Compound & System & Functional & Remark & Result \\
\hline
a free-standing (011) film of 7 cation layers cut from polar orthorhombic (Pca21) Hf0.5Zr0.5O2 & polar axis c, Hf and Zr in alternate planes, bare & r2SCAN+rVV10 & not checked against measurements; it may have no barrier to the lower form; only metastable & eff. coordination no., cation layer 1 from the positive-polarization side 5.3; eff. coordination no., cation layer 2 from the positive-polarization side 6.7; eff. coordination no., cation layer 3 from the positive-polarization side 6.2; eff. coordination no., cation layer 4 from the positive-polarization side 6.4; eff. coordination no., cation layer 5 from the positive-polarization side 6.5; eff. coordination no., cation layer 6 from the positive-polarization side 6.4 \\
a free-standing (011) film of 5 cation layers cut from antipolar orthorhombic (Pbca) HfO2 & indexed on a 10.0 × 5.2 × 5.0 Å cell, bare & r2SCAN+rVV10 & not checked against measurements; it may have no barrier to the lower form; only metastable & CN_eff (cation layer 1 from the surface, two-face average) 4.9; CN_eff (cation layer 2 from the surface, two-face average) 6.3; CN_eff (cation layer 3 from the surface, two-face average) 7.1 \\